Calculated properties

r2SCAN+rVV10 predicts that VTe2 (space group #160) (with the lattice vectors of TaTe2) has a magnetic moment of 0.34 μB per atom.